Calculated properties

With B3LYP, we obtain for Cu8Zn16InAl7S32 (space group I-42m) a volume of 20.3 Å³ per atom.
With r2SCAN+rVV10, we obtain for tetragonal CrCs2H5 (space group P4/mmm) a volume of 20.4 Å³ per atom.